Relaxed structures from a DFT study of S on Ru's site at the intrinsic stacking fault on (111) in Ru (Fm-3m)

They can include metastable forms, forms that only their symmetry keeps from distorting, and reference structures, such as a clean host or a free molecule. Many lattices were held, and may come from another functional. Learned potentials proposed many of the starting structures, and made any amorphous part.

A periodic cell with the fault and a point defect at one site (131 Ru and 1 S atoms), relaxed in r2SCAN:
132
Lattice="8.0307 -4.6366 0 0 9.2731 0 0 0 23.9451" pbc="T T T"
Ru 4.015 -2.318 0.042
Ru 6.693 -2.318 0.042
Ru 0.002 0.001 0.041
Ru 2.677 -0.001 0.044
Ru 5.352 0.001 0.041
Ru 1.338 2.319 0.044
Ru 4.016 2.319 0.044
Ru 6.692 2.318 0.042
Ru 0 4.636 0.042
Ru 2.677 4.635 0.041
Ru 5.354 4.636 0.042
Ru 1.339 6.955 0.042
Ru 5.354 -3.091 2.236
Ru 8.03 -3.094 2.223
Ru 4.019 -0.772 2.223
Ru 6.688 -0.771 2.223
Ru 2.677 1.546 2.232
Ru 5.355 1.542 2.223
Ru 1.341 3.866 2.223
Ru 4.013 3.866 2.223
Ru 6.696 3.866 2.223
Ru 0 6.182 2.236
Ru 2.677 6.178 2.223
Ru 1.335 8.501 2.223
Ru 6.688 -3.858 4.413
Ru 5.351 -1.552 4.413
Ru 8.021 -1.54 4.419
Ru 1.342 0.775 4.413
Ru 4.012 0.775 4.413
Ru 6.697 0.778 4.413
Ru 2.677 3.087 4.413
Ru 5.364 3.097 4.419
Ru 1.331 5.41 4.413
Ru 4.022 5.41 4.413
Ru 0.003 7.721 4.413
Ru 2.677 7.716 4.419
Ru 6.7 -2.31 6.589
Ru 0 0 6.619
Ru 2.677 -0.04 6.556
Ru 5.354 0 6.619
Ru 8.028 -0.011 6.589
Ru 1.304 2.338 6.556
Ru 4.05 2.338 6.556
Ru 6.684 2.327 6.589
Ru 2.677 4.637 6.619
Ru 5.357 4.625 6.589
Ru 1.35 6.958 6.589
Ru 4.004 6.958 6.589
S 2.677 1.546 8.355
Ru 5.354 -3.091 8.814
Ru 7.979 -3.107 8.807
Ru 4.055 -0.809 8.807
Ru 6.693 -0.773 8.811
Ru 5.405 1.53 8.807
Ru 1.326 3.916 8.807
Ru 4.027 3.916 8.807
Ru 6.692 3.864 8.811
Ru 0 6.182 8.814
Ru 2.677 6.183 8.811
Ru 1.299 8.464 8.807
Ru 2.677 -1.53 10.968
Ru 5.359 -1.549 10.977
Ru 1.351 0.78 11.002
Ru 4.003 0.78 11.002
Ru 6.698 0.77 10.977
Ru 0.014 3.083 10.968
Ru 2.677 3.077 11.002
Ru 5.34 3.083 10.968
Ru 8.026 3.088 10.977
Ru 1.338 5.415 10.977
Ru 4.016 5.415 10.977
Ru 6.687 5.406 10.977
Ru 5.354 -3.091 13.088
Ru 1.335 -0.771 13.08
Ru 4.019 -0.771 13.08
Ru 6.696 -0.775 13.075
Ru 0 1.541 13.08
Ru 2.677 1.546 13.097
Ru 5.354 1.541 13.08
Ru 1.342 3.866 13.08
Ru 4.012 3.866 13.08
Ru 6.689 3.862 13.075
Ru 0 6.182 13.088
Ru 2.677 6.186 13.075
Ru 2.677 -1.538 15.226
Ru 5.357 -1.545 15.244
Ru 1.333 0.77 15.246
Ru 4.021 0.77 15.246
Ru 6.693 0.77 15.244
Ru 0.007 3.087 15.226
Ru 2.677 3.097 15.246
Ru 5.347 3.087 15.226
Ru 8.028 3.091 15.244
Ru 1.34 5.411 15.244
Ru 4.014 5.411 15.244
Ru 6.691 5.407 15.244
Ru 4.015 -2.319 17.447
Ru 6.692 -2.318 17.447
Ru 2.677 0.002 17.445
Ru 5.356 -0.001 17.449
Ru 1.34 2.317 17.445
Ru 4.014 2.317 17.445
Ru 6.693 2.318 17.447
Ru 0 4.637 17.447
Ru 2.677 4.64 17.449
Ru 5.354 4.637 17.447
Ru 8.028 4.635 17.449
Ru 1.338 6.954 17.447
Ru 5.354 -3.091 19.612
Ru 1.34 -0.773 19.617
Ru 4.014 -0.773 19.617
Ru 6.694 -0.774 19.617
Ru 0.001 1.547 19.617
Ru 2.677 1.546 19.615
Ru 5.353 1.547 19.617
Ru 1.338 3.863 19.617
Ru 4.016 3.863 19.617
Ru 6.69 3.863 19.617
Ru 0 6.182 19.612
Ru 2.677 6.185 19.617
Ru 6.692 -3.864 21.805
Ru 2.677 -1.546 21.806
Ru 5.354 -1.545 21.805
Ru 1.338 0.773 21.805
Ru 4.016 0.773 21.805
Ru 6.692 0.772 21.805
Ru 0 3.091 21.806
Ru 2.677 3.091 21.805
Ru 5.354 3.091 21.806
Ru 1.339 5.41 21.805
Ru 4.015 5.41 21.805
Ru -0.001 7.728 21.805

A periodic cell with the fault and a point defect at one site (131 Ru and 1 S atoms), relaxed in r2SCAN:
132
Lattice="8.0307 -4.6366 0 0 9.2731 0 0 0 23.9451" pbc="T T T"
Ru 4.009 -2.315 0.038
Ru 6.695 -2.316 0.038
Ru 0 0 0.045
Ru 2.678 -0.004 0.038
Ru 1.336 2.321 0.038
Ru 4.021 2.322 0.038
Ru 6.689 2.319 0.038
Ru 0 4.63 0.038
Ru 5.353 4.633 0.038
Ru 1.342 6.956 0.038
Ru 5.354 0 0.051
Ru 2.677 4.637 0.051
Ru 5.348 -3.088 2.231
Ru 1.335 -0.771 2.223
Ru 4.022 -0.768 2.222
Ru 6.685 -0.769 2.222
Ru 0 1.541 2.223
Ru 2.683 1.549 2.231
Ru 5.354 1.537 2.222
Ru 1.346 3.867 2.222
Ru 4.009 3.868 2.222
Ru 6.696 3.866 2.223
Ru 0 6.175 2.231
Ru 2.676 6.174 2.222
Ru 6.657 -3.844 4.375
Ru 5.349 -1.554 4.413
Ru 2.675 -1.544 4.442
Ru 1.373 0.793 4.375
Ru 4.011 0.781 4.413
Ru 6.702 0.773 4.413
Ru 0 3.088 4.442
Ru 2.682 3.083 4.413
Ru 5.356 3.092 4.442
Ru 1.329 5.409 4.413
Ru 4.02 5.418 4.413
Ru 0 7.687 4.375
S 0 0 6.209
Ru 4.017 -2.319 6.595
Ru 6.672 -2.274 6.605
Ru 2.726 -0.005 6.605
Ru 5.354 0 6.592
Ru 4.013 2.317 6.595
Ru 6.663 2.279 6.605
Ru 1.358 2.363 6.605
Ru 0 4.639 6.595
Ru 2.677 4.637 6.592
Ru 5.305 4.631 6.605
Ru 1.367 6.915 6.605
Ru 5.376 -3.104 8.797
Ru 4.007 -0.782 8.809
Ru 6.704 -0.775 8.809
Ru 2.655 1.533 8.797
Ru 5.35 1.557 8.809
Ru 1.326 3.861 8.809
Ru 4.024 3.854 8.809
Ru 0 6.207 8.797
Ru 2.681 6.194 8.809
Ru 1.372 -0.792 8.864
Ru 0 1.584 8.864
Ru 6.659 3.844 8.864
Ru 2.673 -1.543 10.948
Ru 0 3.086 10.948
Ru 5.358 3.094 10.948
Ru 6.691 -3.863 10.98
Ru 5.353 -1.547 10.974
Ru 1.34 0.774 10.98
Ru 4.015 0.774 10.974
Ru 6.694 0.773 10.974
Ru 2.678 3.09 10.974
Ru 1.337 5.409 10.974
Ru 4.016 5.411 10.974
Ru 0 7.726 10.98
Ru 5.354 -3.091 13.077
Ru 1.337 -0.772 13.086
Ru 4.015 -0.773 13.075
Ru 6.693 -0.773 13.075
Ru 0 1.544 13.086
Ru 2.676 1.545 13.077
Ru 5.354 1.546 13.075
Ru 1.338 3.864 13.075
Ru 4.016 3.863 13.075
Ru 6.693 3.864 13.086
Ru 0 6.183 13.077
Ru 2.677 6.183 13.075
Ru 6.698 -3.867 15.246
Ru 2.678 -1.546 15.232
Ru 5.349 -1.539 15.241
Ru 1.333 0.769 15.246
Ru 4.023 0.774 15.241
Ru 6.689 0.765 15.241
Ru 0 3.092 15.232
Ru 2.682 3.097 15.241
Ru 5.353 3.091 15.232
Ru 1.341 5.402 15.241
Ru 4.008 5.41 15.241
Ru 0 7.734 15.246
Ru 4.019 -2.32 17.443
Ru 6.69 -2.32 17.445
Ru 0 0 17.445
Ru 2.677 0.003 17.445
Ru 5.354 0 17.44
Ru 1.341 2.317 17.445
Ru 4.012 2.316 17.443
Ru 6.695 2.317 17.445
Ru 0 4.64 17.443
Ru 2.677 4.637 17.44
Ru 5.354 4.639 17.445
Ru 1.336 6.954 17.445
Ru 5.353 -3.091 19.615
Ru 1.339 -0.773 19.615
Ru 4.016 -0.773 19.616
Ru 6.692 -0.772 19.616
Ru 0 1.546 19.615
Ru 2.677 1.546 19.615
Ru 5.353 1.545 19.616
Ru 1.339 3.865 19.616
Ru 4.014 3.863 19.616
Ru 6.692 3.864 19.615
Ru 0 6.182 19.615
Ru 2.678 6.181 19.616
Ru 6.692 -3.863 21.804
Ru 2.677 -1.546 21.803
Ru 5.354 -1.547 21.803
Ru 1.339 0.773 21.804
Ru 4.014 0.773 21.803
Ru 6.694 0.773 21.803
Ru 0 3.091 21.803
Ru 2.677 3.09 21.803
Ru 5.354 3.091 21.803
Ru 1.337 5.41 21.803
Ru 4.017 5.41 21.803
Ru 0 7.727 21.804

A periodic cell with the fault and a point defect at one site (131 Ru and 1 S atoms), relaxed in r2SCAN:
132
Lattice="8.0307 -4.6366 0 0 9.2731 0 0 0 23.9451" pbc="T T T"
Ru 6.698 -2.311 0.037
Ru 2.677 -0.04 0.004
Ru 8.027 -0.009 0.037
Ru 1.304 2.338 0.004
Ru 4.05 2.338 0.004
Ru 6.686 2.326 0.037
Ru 5.357 4.628 0.037
Ru 1.348 6.956 0.037
Ru 4.006 6.956 0.037
Ru 0.002 0.001 0.062
Ru 5.352 0.001 0.062
Ru 2.677 4.634 0.062
S 2.677 1.546 1.859
Ru 5.354 -3.091 2.231
Ru 7.98 -3.096 2.237
Ru 4.045 -0.814 2.237
Ru 6.694 -0.774 2.232
Ru 5.405 1.54 2.237
Ru 1.317 3.911 2.237
Ru 4.037 3.911 2.237
Ru 6.691 3.863 2.232
Ru 0 6.182 2.231
Ru 2.677 6.184 2.232
Ru 1.309 8.459 2.237
Ru 2.677 -1.518 4.413
Ru 5.36 -1.538 4.429
Ru 6.689 0.764 4.429
Ru 0.024 3.077 4.413
Ru 5.33 3.077 4.413
Ru 8.025 3.098 4.429
Ru 1.348 5.411 4.429
Ru 4.006 5.411 4.429
Ru 6.696 5.401 4.429
Ru 1.309 0.756 4.484
Ru 4.044 0.756 4.484
Ru 2.677 3.125 4.484
Ru 6.684 -2.318 6.608
Ru 0.009 0.005 6.563
Ru 2.677 0.006 6.613
Ru 5.345 0.005 6.563
Ru 8.027 0.007 6.608
Ru 1.344 2.315 6.613
Ru 4.01 2.315 6.613
Ru 6.7 2.318 6.608
Ru 2.677 4.626 6.563
Ru 5.358 4.644 6.608
Ru 1.334 6.948 6.608
Ru 4.02 6.948 6.608
Ru 5.354 -3.091 8.794
Ru 8.028 -3.088 8.813
Ru 4.014 -0.777 8.813
Ru 6.7 -0.777 8.811
Ru 2.677 1.546 8.817
Ru 5.356 1.549 8.813
Ru 1.334 3.864 8.813
Ru 4.02 3.864 8.813
Ru 6.685 3.86 8.811
Ru 0 6.182 8.794
Ru 2.677 6.19 8.811
Ru 1.34 8.496 8.813
Ru 2.677 -1.546 10.967
Ru 5.356 -1.546 10.97
Ru 1.338 0.773 10.971
Ru 4.016 0.773 10.971
Ru 6.694 0.771 10.97
Ru -0.001 3.091 10.967
Ru 2.677 3.091 10.971
Ru 5.355 3.091 10.967
Ru 8.029 3.091 10.97
Ru 1.339 5.411 10.97
Ru 4.015 5.411 10.97
Ru 6.691 5.408 10.97
Ru 5.354 -3.091 13.073
Ru 1.338 -0.773 13.073
Ru 4.015 -0.773 13.073
Ru 6.692 -0.772 13.075
Ru 0 1.545 13.073
Ru 2.677 1.546 13.077
Ru 5.354 1.545 13.073
Ru 1.339 3.864 13.073
Ru 4.015 3.864 13.073
Ru 6.693 3.864 13.075
Ru 0 6.182 13.073
Ru 2.677 6.181 13.075
Ru 6.691 -3.863 15.235
Ru 5.354 -1.547 15.235
Ru 8.029 -1.545 15.236
Ru 1.339 0.773 15.236
Ru 4.014 0.773 15.236
Ru 6.693 0.774 15.235
Ru 2.677 3.09 15.236
Ru 5.355 3.092 15.236
Ru 1.337 5.41 15.235
Ru 4.017 5.41 15.235
Ru 0 7.726 15.235
Ru 2.677 7.726 15.236
Ru 6.692 -2.317 17.438
Ru -0.001 0 17.439
Ru 2.677 0 17.441
Ru 5.354 0 17.439
Ru 8.03 -0.001 17.438
Ru 1.338 2.318 17.441
Ru 4.016 2.318 17.441
Ru 6.692 2.32 17.438
Ru 2.677 4.637 17.439
Ru 5.355 4.636 17.438
Ru 1.34 6.954 17.438
Ru 4.014 6.954 17.438
Ru 5.354 -3.091 19.621
Ru 8.03 -3.094 19.607
Ru 4.018 -0.772 19.607
Ru 6.688 -0.77 19.607
Ru 2.677 1.546 19.614
Ru 5.355 1.543 19.607
Ru 1.34 3.866 19.607
Ru 4.013 3.866 19.607
Ru 6.697 3.867 19.607
Ru 0 6.182 19.621
Ru 2.677 6.177 19.607
Ru 1.335 8.501 19.607
Ru 5.355 -1.554 21.797
Ru 8.027 -1.543 21.81
Ru 1.343 0.775 21.799
Ru 4.011 0.775 21.799
Ru 6.7 0.776 21.797
Ru 2.677 3.086 21.799
Ru 5.358 3.093 21.81
Ru 8.03 3.083 21.797
Ru 1.332 5.414 21.797
Ru 4.022 5.414 21.797
Ru 6.685 5.412 21.797
Ru 2.677 7.723 21.81

A periodic cell with the fault and a point defect at one site (131 Ru and 1 S atoms), relaxed in r2SCAN:
132
Lattice="8.0307 -4.6366 0 0 9.2731 0 0 0 23.9451" pbc="T T T"
Ru 4.015 -2.318 0.044
Ru 6.666 -2.273 0.044
S 0 0 0.044
Ru 2.729 0 0.044
Ru 5.354 0 0.044
Ru 4.015 2.318 0.044
Ru 6.666 2.273 0.044
Ru 1.364 2.363 0.044
Ru 0 4.637 0.044
Ru 2.677 4.637 0.044
Ru 5.302 4.637 0.044
Ru 1.364 6.91 0.044
Ru 5.367 -3.099 2.218
Ru 4.011 -0.78 2.235
Ru 6.701 -0.773 2.235
Ru 2.663 1.538 2.218
Ru 5.349 1.553 2.235
Ru 1.33 3.864 2.235
Ru 4.02 3.856 2.235
Ru 0 6.198 2.218
Ru 2.681 6.19 2.235
Ru 1.37 -0.791 2.268
Ru 0 1.582 2.268
Ru 6.66 3.845 2.268
Ru 6.699 -3.868 4.427
Ru 2.664 -1.538 4.388
Ru 5.351 -1.537 4.429
Ru 1.332 0.769 4.427
Ru 4.024 0.771 4.429
Ru 6.686 0.766 4.429
Ru 0 3.076 4.388
Ru 2.679 3.1 4.429
Ru 5.367 3.099 4.388
Ru 1.345 5.403 4.429
Ru 4.007 5.407 4.429
Ru 0 7.735 4.427
Ru 4.021 -2.322 6.601
Ru 6.69 -2.316 6.598
Ru 0 0 6.599
Ru 2.68 0.001 6.598
Ru 5.354 0 6.584
Ru 1.341 2.321 6.598
Ru 4.01 2.315 6.601
Ru 6.691 2.315 6.598
Ru 0 4.643 6.601
Ru 2.677 4.637 6.584
Ru 5.351 4.637 6.598
Ru 1.339 6.952 6.598
Ru 5.356 -3.092 8.798
Ru 1.339 -0.773 8.803
Ru 4.013 -0.774 8.803
Ru 6.695 -0.774 8.803
Ru 0 1.546 8.803
Ru 2.675 1.544 8.798
Ru 5.354 1.548 8.803
Ru 1.336 3.863 8.803
Ru 4.018 3.862 8.803
Ru 6.692 3.863 8.803
Ru 0 6.184 8.798
Ru 2.677 6.185 8.803
Ru 6.692 -3.863 10.963
Ru 2.677 -1.546 10.961
Ru 5.355 -1.545 10.964
Ru 1.339 0.773 10.963
Ru 4.015 0.772 10.964
Ru 6.692 0.773 10.964
Ru 0 3.091 10.961
Ru 2.676 3.091 10.964
Ru 5.354 3.091 10.961
Ru 1.339 5.41 10.964
Ru 4.016 5.408 10.964
Ru 0 7.727 10.963
Ru 5.354 -3.091 13.073
Ru 1.339 -0.773 13.07
Ru 4.015 -0.772 13.069
Ru 6.692 -0.773 13.069
Ru 0 1.546 13.07
Ru 2.677 1.546 13.073
Ru 5.355 1.545 13.069
Ru 1.339 3.863 13.069
Ru 4.016 3.865 13.069
Ru 6.692 3.863 13.07
Ru 0 6.182 13.073
Ru 2.676 6.182 13.069
Ru 6.692 -3.863 15.231
Ru 2.675 -1.544 15.236
Ru 5.354 -1.548 15.231
Ru 1.339 0.773 15.231
Ru 4.013 0.774 15.231
Ru 6.695 0.774 15.231
Ru 0 3.089 15.236
Ru 2.677 3.088 15.231
Ru 5.356 3.092 15.236
Ru 1.336 5.41 15.231
Ru 4.018 5.411 15.231
Ru 0 7.727 15.231
Ru 4.01 -2.315 17.433
Ru 6.691 -2.315 17.436
Ru 0 0 17.435
Ru 2.68 -0.001 17.436
Ru 5.354 0 17.449
Ru 1.339 2.321 17.436
Ru 4.021 2.322 17.433
Ru 6.69 2.316 17.436
Ru 0 4.63 17.433
Ru 2.677 4.637 17.449
Ru 5.351 4.636 17.436
Ru 1.341 6.952 17.436
Ru 5.367 -3.099 19.646
Ru 1.332 -0.769 19.607
Ru 4.024 -0.771 19.605
Ru 6.686 -0.766 19.605
Ru 0 1.538 19.607
Ru 2.664 1.538 19.646
Ru 5.351 1.537 19.605
Ru 1.345 3.87 19.605
Ru 4.007 3.866 19.605
Ru 6.699 3.868 19.607
Ru 0 6.197 19.646
Ru 2.679 6.173 19.605
Ru 6.66 -3.845 21.766
Ru 5.349 -1.553 21.799
Ru 2.663 -1.538 21.816
Ru 1.37 0.791 21.766
Ru 4.011 0.78 21.799
Ru 6.701 0.773 21.799
Ru 0 3.075 21.816
Ru 2.681 3.084 21.799
Ru 5.367 3.099 21.816
Ru 1.33 5.409 21.799
Ru 4.02 5.417 21.799
Ru 0 7.691 21.766

A periodic cell with the fault and a point defect at one site (131 Ru and 1 S atoms), relaxed in r2SCAN:
132
Lattice="8.0307 -4.6366 0 0 9.2731 0 0 0 23.9451" pbc="T T T"
Ru 6.692 -2.318 0.047
Ru 0.002 0 0.049
Ru 2.676 0 0.049
Ru 5.356 0 0.042
Ru 1.339 2.316 0.049
Ru 4.018 2.319 0.047
Ru 6.693 2.316 0.042
Ru 0 4.637 0.042
Ru 2.679 4.637 0.042
Ru 5.354 4.637 0.042
Ru 1.339 6.953 0.047
Ru 4.016 6.953 0.042
Ru 5.359 -3.09 2.227
Ru 4.016 -0.773 2.235
Ru 6.694 -0.777 2.227
Ru 0 1.545 2.223
Ru 2.679 1.545 2.223
Ru 5.351 1.546 2.227
Ru 1.34 3.862 2.234
Ru 4.016 3.859 2.227
Ru 6.694 3.864 2.234
Ru 0.004 6.184 2.227
Ru 2.675 6.184 2.227
Ru 1.34 8.498 2.223
Ru 5.348 -1.542 4.411
Ru 8.03 -1.543 4.412
Ru 1.34 0.772 4.411
Ru 4.021 0.773 4.412
Ru 6.694 0.772 4.43
Ru 2.681 3.093 4.411
Ru 5.362 3.094 4.411
Ru 1.34 5.4 4.411
Ru 4.017 5.408 4.43
Ru 6.69 5.409 4.412
Ru 0 7.723 4.411
Ru 2.68 7.723 4.412
Ru 6.708 -2.327 6.633
Ru 0.01 0.004 6.582
Ru 2.67 0.004 6.582
Ru 5.364 -0.002 6.579
Ru 8.029 0.007 6.579
Ru 1.34 2.308 6.582
Ru 4.003 2.31 6.634
Ru 6.689 2.31 6.579
Ru 2.682 4.644 6.579
Ru 5.347 4.635 6.579
Ru 4.022 6.947 6.579
Ru 1.34 6.97 6.634
Ru 7.996 -3.071 8.736
Ru 2.715 1.566 8.736
Ru 1.34 8.457 8.736
Ru 5.357 -3.08 8.796
Ru 4.003 -0.766 8.803
Ru 6.685 -0.781 8.796
Ru 5.354 1.556 8.796
Ru 1.34 3.847 8.804
Ru 4.026 3.856 8.795
Ru 6.708 3.871 8.804
Ru 0.013 6.177 8.795
Ru 2.668 6.177 8.796
Ru 2.696 -1.558 10.949
Ru 4.036 0.762 10.949
Ru 0.001 3.111 10.949
Ru 2.679 3.112 10.949
Ru 8.014 3.078 10.949
Ru 6.675 5.399 10.949
Ru 5.359 -1.549 10.964
Ru 6.695 0.771 10.967
Ru 5.351 3.088 10.964
Ru 1.34 5.414 10.964
Ru 4.018 5.408 10.967
S 1.351 0.765 11.336
Ru 5.357 -3.088 13.078
Ru 8.007 -3.077 13.1
Ru 4.021 -0.776 13.073
Ru 6.691 -0.777 13.078
Ru 5.354 1.548 13.078
Ru 2.706 1.561 13.102
Ru 1.34 3.868 13.072
Ru 4.019 3.86 13.078
Ru 6.69 3.861 13.072
Ru 0.005 6.181 13.078
Ru 2.675 6.18 13.078
Ru 1.34 8.468 13.102
Ru 5.357 -1.547 15.237
Ru 1.339 0.772 15.222
Ru 6.693 0.772 15.242
Ru 5.353 3.09 15.237
Ru 1.339 5.411 15.237
Ru 4.017 5.409 15.242
Ru 6.687 -3.86 15.251
Ru 8.024 -1.543 15.251
Ru 4.023 0.777 15.252
Ru 2.686 3.094 15.252
Ru 0.002 7.719 15.252
Ru 2.678 7.719 15.252
Ru 4.017 -2.317 17.447
Ru 6.695 -2.32 17.442
Ru 2.681 -0.002 17.45
Ru 5.354 -0.002 17.447
Ru 1.339 2.321 17.449
Ru 4.015 2.317 17.442
Ru 6.693 2.32 17.447
Ru 0.003 4.635 17.448
Ru 2.676 4.635 17.447
Ru 5.356 4.635 17.448
Ru 8.029 4.634 17.449
Ru 1.34 6.956 17.442
Ru 5.355 -3.092 19.621
Ru 1.339 -0.771 19.62
Ru 4.016 -0.773 19.617
Ru 6.694 -0.773 19.621
Ru 0.003 1.544 19.62
Ru 2.676 1.544 19.62
Ru 5.355 1.544 19.621
Ru 1.339 3.863 19.617
Ru 4.016 3.864 19.621
Ru 6.693 3.864 19.617
Ru 0 6.182 19.621
Ru 2.679 6.182 19.621
Ru 6.694 -3.863 21.806
Ru 2.677 -1.546 21.806
Ru 5.355 -1.546 21.809
Ru 1.339 0.772 21.805
Ru 4.016 0.773 21.806
Ru 6.693 0.772 21.807
Ru 0 3.09 21.806
Ru 2.678 3.09 21.806
Ru 5.354 3.09 21.809
Ru 1.339 5.409 21.809
Ru 4.016 5.409 21.807
Ru 0.002 7.727 21.806

A periodic cell with the fault and a point defect at one site (131 Ru and 1 S atoms), relaxed in r2SCAN:
132
Lattice="8.0307 -4.6366 0 0 9.2731 0 0 0 23.9451" pbc="T T T"
Ru 8.028 -4.635 0.045
Ru 4.012 -2.315 0.048
Ru 6.689 -2.316 0.044
Ru 2.673 0.001 0.047
Ru 5.347 0.004 0.045
Ru 8.027 0.002 0.044
Ru 1.335 2.32 0.047
Ru 4.013 2.321 0.047
Ru 6.688 2.32 0.048
Ru 2.674 4.638 0.045
Ru 5.351 4.639 0.044
Ru 1.335 6.956 0.044
Ru 8.025 -3.092 2.226
Ru 4.012 -0.769 2.227
Ru 6.682 -0.767 2.224
Ru 2.672 1.548 2.232
Ru 5.349 1.547 2.227
Ru 8.024 1.55 2.24
Ru 1.337 3.869 2.226
Ru 4.01 3.871 2.227
Ru 6.692 3.867 2.229
Ru 2.674 6.181 2.229
Ru 5.347 6.185 2.24
Ru 1.33 8.501 2.227
Ru 6.681 -3.856 4.418
Ru 2.665 -1.537 4.441
Ru 5.345 -1.549 4.417
Ru 7.997 -1.526 4.4
Ru 1.337 0.777 4.411
Ru 4.006 0.778 4.419
Ru 6.691 0.782 4.417
Ru 2.672 3.09 4.411
Ru 5.34 3.097 4.441
Ru 8.026 3.087 4.414
Ru 1.326 5.415 4.418
Ru 4.016 5.416 4.414
Ru 1.284 2.35 6.522
Ru 6.692 -2.311 6.587
Ru 2.679 -0.028 6.574
Ru 5.346 0.005 6.629
Ru 8.024 -0.004 6.587
Ru 4.041 2.33 6.574
Ru 6.676 2.329 6.595
Ru 2.682 4.638 6.611
Ru 5.36 4.631 6.594
Ru 1.346 6.952 6.594
Ru 3.998 6.963 6.595
Ru 0.001 9.268 6.611
S 2.449 1.677 8.41
Ru 7.997 -3.111 8.806
Ru 4.074 -0.824 8.813
Ru 6.704 -0.779 8.815
Ru 5.428 1.521 8.813
Ru 8.023 1.562 8.814
Ru 1.339 3.903 8.806
Ru 4.037 3.9 8.804
Ru 6.705 3.859 8.811
Ru 2.687 6.173 8.811
Ru 5.336 6.181 8.814
Ru 1.318 8.463 8.804
Ru 5.37 -1.554 10.98
Ru 2.686 -1.537 10.966
Ru 1.363 0.771 11.006
Ru 4.014 0.774 10.992
Ru 6.708 0.763 10.98
Ru 0.022 3.079 10.974
Ru 2.69 3.071 11.006
Ru 5.351 3.078 10.966
Ru 1.344 5.41 10.975
Ru 4.022 5.408 10.979
Ru 6.695 5.404 10.975
Ru 0.005 7.723 10.979
Ru 1.343 -0.775 13.081
Ru 4.026 -0.774 13.079
Ru 6.703 -0.779 13.079
Ru 0.006 1.537 13.082
Ru 2.686 1.54 13.097
Ru 5.36 1.537 13.079
Ru 1.349 3.863 13.082
Ru 4.019 3.861 13.081
Ru 6.696 3.858 13.075
Ru 0.007 6.179 13.089
Ru 2.684 6.182 13.075
Ru 5.36 6.177 13.089
Ru 2.683 -1.541 15.227
Ru 5.361 -1.548 15.246
Ru 1.338 0.768 15.247
Ru 4.027 0.766 15.247
Ru 6.698 0.768 15.246
Ru 0.013 3.084 15.227
Ru 2.681 3.094 15.247
Ru 5.353 3.084 15.227
Ru 1.345 5.409 15.245
Ru 4.017 5.409 15.246
Ru 6.696 5.404 15.245
Ru 0.002 7.726 15.246
Ru 4.018 -2.32 17.448
Ru 6.693 -2.319 17.45
Ru 2.679 0.001 17.448
Ru 1.342 2.316 17.448
Ru 4.016 2.316 17.448
Ru 6.695 2.317 17.448
Ru 0.001 4.636 17.45
Ru 5.355 4.636 17.449
Ru 1.34 6.954 17.449
Ru 5.359 -0.003 17.45
Ru 2.68 4.638 17.451
Ru 0 9.27 17.451
Ru 5.355 -3.092 19.615
Ru 1.341 -0.773 19.62
Ru 4.014 -0.773 19.62
Ru 6.695 -0.774 19.621
Ru 0.001 1.547 19.619
Ru 2.678 1.545 19.618
Ru 5.353 1.547 19.62
Ru 1.338 3.862 19.619
Ru 4.017 3.862 19.62
Ru 6.69 3.862 19.62
Ru 0.001 6.181 19.615
Ru 2.677 6.184 19.62
Ru 2.675 -1.545 21.81
Ru 5.352 -1.544 21.809
Ru 8.028 -1.544 21.81
Ru 1.335 0.774 21.81
Ru 4.013 0.774 21.808
Ru 6.69 0.773 21.809
Ru 2.674 3.093 21.81
Ru 5.352 3.092 21.81
Ru 8.029 3.093 21.81
Ru 1.337 5.411 21.808
Ru 4.013 5.41 21.81
Ru 6.69 5.409 21.808
